Calculated properties

Crystal	Space group	System	Method	Remark	Result
wurtzite GaN	-	substitutional Hg impurity at the Ga site (Hg_Ga), charge +1, spin 1, about Cs symmetry, nucleus: Ga with 4 N at 1.93 to 1.97 Å, 1.97 Å from the atom with the most spin	HSE06 hybrid DFT	-	⁶⁹Ga quadrupole coupling constant 15.6 MHz; asymmetry parameter of the electric-field-gradient (EFG) tensor 0.32; site spin magnetisation (Voronoi-cell integration) -0.003 electrons; PAW-sphere s spin population of the atom -0.004 electrons; integrated p spin density inside the atomic PAW sphere -0.007 electrons; integrated d spin density inside the atomic PAW sphere 0.008 electrons
Al2O3-on-Al0.25Ga0.75N heterostructure with (0001) substrate orientation	-	Al atom (bonded to 4 O at 1.77 to 1.90 Å and 1 F at 1.96 Å; bonded to the added F; 1.8 Å into the amorphous Al2O3 from the interface at the Ga face (0001) of Al0.25Ga0.75N) at a Ga dangling bond (backed by three N) with added F (charge 0; 0.2 Å into the Al0.25Ga0.75N from the interface at the Ga face (0001) of Al0.25Ga0.75N) in a stack	PBEsol ΔSCF on HSE06 geometries	atoms' shifts narrowly missed their lab check; one small model of the interface; the glass has partly ordered; the frozen core made Al's shifts 12% off in test molecules	Al 2p core-level shift (CLS) referenced to the same atom in the defect-free cell 0.02 eV; Al 2p core-level shift in the initial-state approximation, with respect to the same atom in the absence of the defect -0.02 eV; screening part of the defect-induced Al 2p core-level shift (same atom, with vs. without the defect) 0.04 eV
SiH2I2 on Si-terminated NbSi2(10-12) with 9.1 Cl atoms per nm² preadsorbed	-	surface cell area 1.53 nm²	optB88-vdW//rev-vdW-DF2	the same calculation in rev-vdW-DF2 missed its lab check on clean surfaces; the surface itself rearranges; the layer rearranges into a lower form than its reference; it may split as it lands; an adsorbate has partly split; an adsorbed state may be short-lived; the layer has a lower arrangement that the search missed; the search may have missed a lower arrangement of the layer; may include a further rebuilding of the surface; it binds differently on the clean surface	shift in adsorption energy vs. the clean surface (positive if weaker) 0.99 eV
Cu(111) surface under thermal ALD of Cu with [CuCl]3 and CH3CH2OH supplied in turn	-	doses: 10 Pa for 2 s then 100 Pa for 10 s, with 5 s purges	a mean-field microkinetic model on optB88-vdW//rev-vdW-DF2 (worse than guessing on published processes)	this model missed its lab check; growth may be false or begin too cold, as the functionals may put it too far downhill; no growth of Cu	net growth per cycle (GPC) of Cu at 100 °C 0.00 atoms/nm²; net growth per cycle (GPC) of Cu at 200 °C 0.00 atoms/nm²; net growth per cycle (GPC) of Cu at 300 °C 0.00 atoms/nm²; net growth per cycle (GPC) of Cu at 400 °C 0.0057 atoms/nm²
clean (001) face of TiSi2 in the C54 structure	-	Cl atom (bonded to Ta, and to Ti of the surface; one of 4 alike) of intact adsorbed TaCl5, surface concentration Γ = 0.64 nm⁻²	PBEsol ΔSCF on r2SCAN+rVV10 geometries	not checked against measurements; the thin slab distorts; the surface is metastable, as it has a lower form; at best metastable, as a reacted form is lower	ΔEB(Cl 2p3/2) + Φ(adsorbate-free surface), relative to the average over 5 Cl bonded to Ta in gaseous TaCl5 -3.42 eV
gas-phase dissociative ionization e⁻ + PPhCl2 → PCl2⁺ + Ph + 2 e⁻	-	-	CCSD(T)//ωB97X-D3(BJ)	not checked against measurements	thermodynamic energy threshold E_thr at 0 K 12.05 eV
Al- and Ta-codoped o-HfO2 (Pca2₁), Al at 6.25% and Ta at 6.25% of the cation sublattice	-	(001) film, -2% biaxial strain, Hf28Al2Ta2O64 SQS cell, homogeneous polarization switching via Pbcm with O crossing the cation planes	r2SCAN+rVV10	not checked against measurements	energy barrier to polarisation reversal, ΔEb 142.1 meV per formula unit; energy offset of the reversed-polarization state from the starting state, without dopant migration 0.5 meV per formula unit; c-axis spontaneous polarization, half the polarization change on switching 71.3 μC/cm2
diamond-cubic Ge	Fd-3m	Bi–P defect pair (Bi_Ge–P_Ge), net magnetization 0 μB (q = +2), 1 μB (q = +1)	HISS	one charge is never the lowest (negative U); the pair isn't bound at some charges; this method missed its lab check	E(2+/+) - E_VBM 0.49 eV; E_CBM - E(2+/+) 0.57 eV